DFT results

When Zr2RuCo3 [R-3m] is calculated with SCAN+rVV10, the theoretical band gap is 0.0 eV.

We ran BEEF-vdW on CdGeBr6 [R-3] and found that its theoretical band gap is 0.5 eV.

We ran SG4 on Sc2InAlN4 [P2/m] and found that its theoretical band gap is 1.3 eV.

We ran HISS on HfZrTiS6 [R3] and found that its theoretical band gap is 1.7 eV.

When Mg3STe2 [P-3m1] is calculated with HISS, the theoretical band gap is 1.5 eV.

When KSnP [P3m1] is calculated with ωB97X, the theoretical band gap is 5.7 eV.

We ran HSE06 on MgTiRuIr [Imm2] and found that its theoretical band gap is 0.0 eV.

When Sn2SeS3 [R-3m] (ε_biax = -2.4% in the (0001) plane) is calculated with HSE06, the theoretical band gap is 1.6 eV.

We ran PBEsol on Co4CuAgAl2 [Cmmm] (+4.5% biaxial strain in (001), no Poisson relaxation) and found that its theoretical band gap is 0.0 eV.

When La3AsPSe [C2/c] is calculated with r²SCAN, the theoretical band gap is 0.0 eV.

We ran HISS on HfZr2TiN4 [Cmmm] and found that its theoretical band gap is 0.0 eV.

When Ga3Al2N3Sb2 [R3m] is calculated with HSE06, the theoretical band gap is 0.0 eV.

When stannite copper manganese tin sulfide is calculated with PBEsol+DMFT, the theoretical band gap is 0.6 eV. In experiments on it, the band gap is 1.59 eV (stannite, direct).

We ran DD-RSH-CAM on CdGaAsS [R3m] and found that its theoretical band gap is 1.5 eV.

We ran OFR2 on TiIr7 [Fm-3m] (+2% biaxial strain in the (001) plane) and found that its theoretical band gap is 0.0 eV.

We ran PBEsol on Ba2MnZn2As2O2 [I4/mmm] (+1% biaxial strain in (001), no Poisson relaxation) and found that its theoretical band gap is 0.0 eV.

When Cs2MgH4 [I4/mmm] is calculated with r²SCAN-L, the theoretical band gap is 3.4 eV.

When GaAl2As3 [P3m1] (-2% biaxial strain in the (10-10) plane) is calculated with PBE0-1/3, the theoretical band gap is 3.0 eV.

We ran HSE06 on TlAlMo2O8 (thallium aluminum molybdate) [P-3m1] and found that its theoretical band gap is 5.2 eV.

We ran r²SCAN on Sb3Al2P3As2 [Imm2] and found that its theoretical band gap is 0.0 eV.

When Cs2Li2TiTe4 [C222] is calculated with HSE06, the theoretical band gap is 2.1 eV.

When W3Mo5 [Im-3m] is calculated with LDA (VWN), the theoretical band gap is 0.0 eV.

When NBrCl [P-1] is calculated with DD-RSH-CAM, the theoretical band gap is 4.4 eV.

We ran optB88-vdW on VCu3 [Pm-3m] and found that its theoretical band gap is 0.0 eV.